First-principles data

According to DFT (r2SCAN), LaCoRh2B in P4/mmm has a mean Bader basin volume (La) of 18.2 Å³, a mean Bader basin volume (Co) of 13.1 Å³, a mean Bader basin volume (Rh) of 17.6 Å³ and a mean Bader basin volume (B) of 7.9 Å³. At the r2SCAN+U level, MoInRb2F6 in Fm-3m, #225 shows a mean spins with what they induce (Mo) of 3 μB. At the DFT (r2SCAN) level, Ti3Zn in I4/mmm shows an interband ε2 (3 eV) of 19 and an interband ε2 (5 eV) of 6.2. At the r2SCAN+rVV10 level, C4H5ErN2O7S in P2_1/c, #14 shows a mean Bader charge (Er) of 2.32 e, a mean Bader charge (C) of 0.93 e, a mean Bader charge (O) of -1.37 e, a mean Bader charge (N) of -1.33 e, a mean Bader charge (H) of 0.42 e and a mean Bader charge (S) of 4.09 e. At the DFT (r2SCAN) level, Ce2Si7 in Cmmm, #65 shows a reflectance (450 nm) of 63 %, a reflectance (550 nm) of 64 %, a reflectance (633 nm) of 66 % and a reflectance (650 nm) of 67 %. According to DFT (r2SCAN), Al4PtNi15 in P4/mmm, #123 has a states at the Fermi level per eV per atom of its element (Ni 3d) of 0.83, a states at the Fermi level per eV per atom of its element (Pt 5d) of 1.10 and a states at the Fermi level per eV per atom of its element (Al 3p) of 0.14. At the DFT (r2SCAN) level, Cu4PtZr in F-43m, #216 shows a field gradient Vzz (Zr) of 0.00 ×10²¹ V/m², a field gradient Vzz (Pt) of 0.00 ×10²¹ V/m², a field gradient Vzz (Cu) of -2.15 ×10²¹ V/m², a field gradient's asymmetry (Cu) of 0.00, a quadrupole coupling size (Cu) of 11.4 MHz and a highest NQR line (Cu) of 5.71 MHz. According to r2SCAN+rVV10, NpK2I6 in R-3, #148 has a field gradient Vzz (K) of 0.69 ×10²¹ V/m², a field gradient's asymmetry (K) of 0.00, a quadrupole coupling size (K) of 1.01 MHz, a highest NQR line (K) of 0.505 MHz, a field gradient Vzz (I) of 13.1 ×10²¹ V/m² and a field gradient's asymmetry (I) of 0.12.